* MgSiO3 ilmenite (0001) surface, terminated by Mg over 3 O, from the bulk band edges: r2SCAN electron affinity -1.86 eV
* K4SrU3O12 (100) surface (Im-3m), terminated by K4O2 over O, from the bulk band edges: HSE06 electron affinity 1.08 eV
* Ba2YFe3O8 (101) surface (P4/mmm), terminated by O over BaFe, from the bulk band edges: HSE06 electron affinity 2.01 eV
* AgVP2S6 (010) surface (P2/c), terminated by Ag over 2 S, from the bulk band edges: HSE06 electron affinity 4.63 eV
* Sr2MnWO6 (001) surface (P21/c), terminated by O over 2 Sr, from the bulk band edges: HSE06 electron affinity 0.69 eV
* Y3GaS6 (010) surface (Cmc21), terminated by 2 S over S, from the bulk band edges: r2SCAN electron affinity 4.63 eV
* hexagonal MnInO3 (10-10) surface (P63cm), terminated by O over MnInO, O and MnInO3, from the bulk band edges: r2SCAN+U electron affinity 4.36 eV
* MgNiSnO4 (110) surface (Imma), terminated by half a layer of Mg over NiSnO4, from the bulk band edges: r2SCAN+U electron affinity 3.42 eV
* SrBi2Se4 (0001) surface (R-3m), terminated by Se over Bi, from the bulk band edges: HSE06 electron affinity 4.88 eV
* Ba2Si3O8 (100) surface (P21), terminated by O over Ba, from the bulk band edges: r2SCAN electron affinity 1.19 eV
* Y4Zr3O12 (112) surface (P-1), terminated by O over O and 4 O, from the bulk band edges: r2SCAN electron affinity 1.85 eV
* K4CdCl6 (01-12) surface (R-3c), terminated by Cl over K, from the bulk band edges: r2SCAN+rVV10 electron affinity 3.09 eV
* rocksalt CsF (100) surface, terminated by CsF over CsF, from the bulk band edges: HSE06 electron affinity -0.40 eV
* Ba5CaTe6 (010) surface (C2/m), terminated by 2 Ba over 2 Te, from the bulk band edges: HSE06 electron affinity 2.28 eV
* CrSiTe3 (0001) surface (R-3), terminated by 3 Te over Si, from the bulk band edges: HSE06 electron affinity 4.51 eV
* catamarcaite (Cu6GeWS8), (10-11)-oriented surface, terminated by 4 S over Cu2S2, from the bulk band edges: r2SCAN electron affinity 4.25 eV
* In(SeO3)(OH) (P-1), (001)-oriented surface, terminated by 2 O over Se, from the bulk band edges: HSE06 electron affinity 2.92 eV
* PdTe2O5 (11-2) surface (C2/c), terminated by O over O and O, from the bulk band edges: HSE06 electron affinity 2.72 eV
* C9H7NaO7 (P-1), (101) surface, ending in O over H, from the bulk band edges: HSE06 electron affinity 2.97 eV
* LiAsO3 (100) surface (C2/c), terminated by half a layer of Li over O, from the bulk band edges: r2SCAN electron affinity 2.77 eV
* Tl2PbGeS4 (010) surface (P21/c), terminated by Tl over S, 2 S (out of GeS2), Ge (out of GeS2), TlPb, S, S, TlPb, Tl, S, GeS2 and GeS2, from the bulk band edges: HSE06 electron affinity 3.46 eV
* Rb3SmP2S8 (10-1) surface (P21), terminated by Rb over S, from the bulk band edges: r2SCAN+rVV10 (remark: 4f levels left out) electron affinity 1.97 eV
* Ca2SbF (Cmce), (110) surface, ending in F over Ca, from the bulk band edges: HSE06 electron affinity 1.66 eV
* Ag2SnTe3 (Cmc21), (110) surface, ending in AgSnTe2 over Ag2Te2, from the bulk band edges: r2SCAN+rVV10 electron affinity 4.78 eV